Computed values

According to r²SCAN ΔSCF on r²SCAN+rVV10 geometries, a surface Zr atom (bonded to 6 O, and to N of the adsorbate; 1.4 Å below the adsorbate-free surface's top heavy atom) beside intact adsorbed NF3 on bare monoclinic ZrO2(-111) (coverage 0.75 per nm²) (remark: its lab check passed, but had no case like this; at best metastable, as a reacted form is lower; less sure for a transition metal in a compound) has a core-level Zr 3d5/2 binding-energy shift (relative to the substrate's own line) of 0.04 eV, an initial-state part of the Zr 3d5/2 shift (relative to the substrate's own line) of -0.04 eV and a final-state (screening) part of the Zr 3d5/2 shift (relative to the substrate's own line) of 0.08 eV.

At the r²SCAN ΔSCF on r²SCAN+rVV10 geometries level, a Zr atom (in Cl3Zr; bonded to 3 Cl, and to 2 O of the surface) of the adsorbed product of the step O-H* + ZrCl4 → O-ZrCl3* + HCl on amorphous HfO2 surface with OH at an areal density of 6.7 nm⁻² (0.84 nm⁻² coverage) (remark: not checked against measurements; one small patch, and a learned potential made the glass; the product may have lower forms; less sure for a transition metal in a compound) shows a core-level Zr 3d5/2 binding-energy shift (relative to Zr bonded to 4 Cl in gaseous ZrCl4) of -2.92 eV, an initial-state part of the Zr 3d5/2 shift (relative to Zr bonded to 4 Cl in gaseous ZrCl4) of -2.00 eV and a final-state (screening) part of the Zr 3d5/2 shift (relative to Zr bonded to 4 Cl in gaseous ZrCl4) of -0.92 eV.